With r²SCAN, harmonic, we obtain for La₂Au₃In₅ [Cmc2₁] an RMS displacement of Au along one axis at 298 K (r2SCAN) of 0.108 Å.